Tungsten at an interstitial site in ordered In0.75Al0.25As (space group P-43m) (an ordered alloy) was studied in r2SCAN+rVV10 (remark: this charge state isn't settled), where its net atomic charge of W from Bader analysis, defect charge state +4 equals 0.81 e and its net atomic charge of W from Bader analysis, defect charge state +2 equals 0.52 e.
Tungsten substituting for titanium in anatase TiO2 (space group I41/amd) was studied in r²SCAN, where its net atomic charge of W from Bader analysis, defect charge state +2 equals 3.20 e.